DFT results

Ru [P63/mmc], Ta-O pair (Ta on Ru's site and interstitial O), 96-site supercell, 3.13 Å apart, sharing 2 host neighbours, O beside 4 Ru by PBEsol on rescaled r2SCAN geometries (remark: not checked against measurements; may not be converged with the k-mesh) => binding energy (positive for attraction) 0.004 eV
Mo [Im-3m], Cu-F pair (Cu on Mo's site and F off-centre on a vacant Mo site), 108-site supercell by PBEsol on rescaled r2SCAN geometries (remark: the same calculation in r2SCAN missed its lab check on indium's pairs in Cu and Ag; may include binding to the vacancy beside F; the interaction reaches far, so further shells and periodic images may matter) => binding energy E_b in the most energetically favorable arrangement identified (positive values indicate attraction) 0.533 eV
Cu [#225], pair of substitutional Mn and S atoms on the Cu sublattice, separated by 2.50 Å, their lattice sites by 2.53 Å, 4 host atoms adjacent to both, 108-site supercell by PBEsol on rescaled r2SCAN geometries (remark: the same calculation in r2SCAN missed its lab check on indium's pairs in Cu and Ag) => binding energy (positive for attraction) 0.115 eV